Calculated properties

At the r2SCAN+rVV10 level, the etch step HBr(g) → Br (on 1 Hf) + H (on 1 O), with the surface's Hf-F and Hf-F formed, and O-Hf and Hf-F parted (HBr splitting its H-Br bond, starting over Hf and O) on fluorinated (1̄11)-oriented slab of monoclinic HfO₂ with 18.3 × 10¹⁴ fluorine atoms per cm² (1.31 nm² supercell) (remark: the saddle covers only a later part of the step; the surface is metastable, as it has a lower form) shows a zero-point correction to the activation barrier (from the adsorbed state) of -0.04 eV and a zero-point correction to the transition-state energy (relative to the separated reactants) of 0.00 eV. At the r2SCAN+rVV10 level, the ligand transfer F* + Si(CH3)3(NMe2) → NMe2* + SiF(CH3)3, which hands NMe2 to a top Zr atom (originally bonded to 5 F and 3 O) on fluorinated (1̄11)-oriented slab of monoclinic ZrO₂ with 18.0 × 10¹⁴ fluorine atoms per cm² (1.33 nm² supercell) (remark: the starting site has a lower form; the surface is metastable, as it has a lower form) shows a zero-point correction to the activation barrier (from the adsorbed state) of -0.02 eV, a zero-point correction to the transition-state energy (relative to the separated reactants) of -0.02 eV, a zero-point correction to the adsorption energy before reaction of 0 eV and a zero-point correction to the reaction energy (from the separated reactants to the separated products) of 0.00 eV. At the r2SCAN+rVV10 level, the etch step (*O)2Si(OH)2 + H2O(g) + H2O(g) → (*O)Si(OH)3 + *OH + H2O(g) (H2O breaking the Si-O back bond, with a second H2O as the proton's relay; once the site has reacted with 1 H2O) on amorphous SiO2 with 1.4 free OH per nm² (at the Si that starts bonded to O at 1.61, O at 1.63, O at 1.63 and O at 1.64 Å, whose 1.61 Å bond breaks, 1.45 nm² cell) (remark: one patch of a glass that a learned potential made; one site of one small amorphous model; the saddle may be that of another motion; the surface is metastable, as it has a lower form) shows a zero-point correction to the activation barrier (from the adsorbed state) of -0.01 eV and a zero-point correction to the transition-state energy (relative to the separated reactants) of 0.20 eV. According to r2SCAN+rVV10, the reaction H* + H* → H2(g) (recombinative desorption) at neighbouring atoms of two dimers in one row (Si-H and Si-H) on H-covered Ge(001)-2×1, with its top layer of Si (2.56 nm² cell) has a zero-point correction to the activation barrier of -0.10 eV and a zero-point correction to the reaction energy (to the separated products) of -0.15 eV. According to r2SCAN+rVV10, the ligand transfer O* + BBr3 → O-BBr2* + Br*, which hands Br to a top Mg atom (originally bonded to 5 O) on pristine MgO(100) surface (1.41 nm² supercell) (remark: the saddle may be that of another motion) has a zero-point correction to the activation barrier (from the adsorbed state) of 0.02 eV and a zero-point correction to the transition-state energy (relative to the separated reactants) of 0.04 eV. According to r2SCAN+rVV10, the etch step (*O)2Si(OH)2 + H2O(g) → (*O)Si(OH)3 + *OH (H2O breaking the Si-O back bond; once the site has reacted with 1 H2O) on amorphous Si2N2O with 1.7 NH2, 3.4 OH and 3.4 NH per nm² (at the Si that starts bonded to O at 1.60, O at 1.63, O at 1.63 and O at 1.63 Å, whose 1.60 Å bond breaks, 1.18 nm² cell) (remark: one patch of a glass that a learned potential made; one site of one small amorphous model; the surface is metastable, as it has a lower form) has a zero-point correction to the activation barrier (from the adsorbed state) of -0.10 eV, a zero-point correction to the transition-state energy (relative to the separated reactants) of 0.02 eV and a zero-point correction to the adsorption energy before reaction of 0.12 eV. According to r2SCAN+rVV10, the ligand transfer F* + SiCl(CH3)3 → Cl* + SiF(CH3)3, which hands Cl to a top Al atom (originally bonded to 6 F) on alpha-AlF₃ (011̄2), 6-fold coordinated site (1.92 nm² supercell) has a zero-point correction to the activation barrier (from the adsorbed state) of -0.04 eV, a zero-point correction to the transition-state energy (relative to the separated reactants) of -0.03 eV and a zero-point correction to the adsorption energy before reaction of 0.01 eV. At the r2SCAN+rVV10 level, the ligand transfer F* + SOCl2 → Cl* + SOFCl, which hands Cl to a top Zn atom (originally bonded to 5 F) on ZnF2(110) (1.65 nm² cell) shows a zero-point correction to the activation barrier (from the adsorbed state) of -0.03 eV, a zero-point correction to the transition-state energy (relative to the separated reactants) of 0.00 eV, a zero-point correction to the adsorption energy before reaction of 0.03 eV and a zero-point correction to the reaction energy (from the separated reactants to the separated products) of 0.00 eV. At the r2SCAN+rVV10 level, the reaction NMe2* + H* → HNMe2 (ligand's removal by adsorbed hydrogen; following HNMe2 → NMe2* + H*) on bare Pt(111) (1.07 nm² cell) (remark: its electronic state is in doubt) shows a zero-point correction to the activation barrier of -0.01 eV and a zero-point correction to the reaction energy (to the separated products) of 0.16 eV. According to r2SCAN+rVV10, the etch step H2O2(g) → H2O (near the surface, with no covalent bond to it) + O (on the site's neighbour Si and a further Si), with the surface's Si-Si and P-Si parted (the first reaction of H2O2 near the Si-Si back bond of (*Si)2(*SiH)SiH; doped with P; P in place of a subsurface Si, two bonds from the site) on hydrogen-passivated Si(100)-2×1 surface with one hydrogen atom on each dimer atom (cell area 1.18 nm²) (remark: a state is metallic, and so sensitive to the k-mesh) has a zero-point correction to the activation barrier (from the adsorbed state) of -0.10 eV, a zero-point correction to the transition-state energy (relative to the separated reactants) of -0.06 eV and a zero-point correction to the adsorption energy before reaction of 0.04 eV. At the r2SCAN+rVV10 level, the reaction O-H* + ZrCl4 → O-ZrCl3* + HCl (first ligand exchange) on chlorinated α-Al₂O₃(0001) with surface densities of 5.1 nm⁻² terminal Cl and 5.1 nm⁻² bridging OH (cell area 1.37 nm²) shows a zero-point correction to the activation barrier (from the adsorbed state) of -0.11 eV, a zero-point correction to the transition-state energy (relative to the separated reactants) of -0.09 eV, a zero-point correction to the adsorption energy before reaction of 0.01 eV and a zero-point correction to the reaction energy (from the separated reactants to the separated products) of -0.14 eV. At the r2SCAN+rVV10 level, the reaction B(C2H5)3(g) + H* → B(C2H5)2* + C2H6(g) (exchange with a surface group; the molecule's C atom bonds to the surface group's H atom, and the rest of the molecule stays on the surface) at a surface In atom on H-covered (0001) surface of InN (fractional H surface coverage 0.75, slab supercell with 1.30 nm² surface area per side) shows a zero-point correction to the activation barrier (from the adsorbed state) of 0.03 eV, a zero-point correction to the transition-state energy (relative to the separated reactants) of 0.05 eV, a zero-point correction to the adsorption energy before reaction of 0.02 eV and a zero-point correction to the reaction energy (from the separated reactants to the separated products) of 0.02 eV.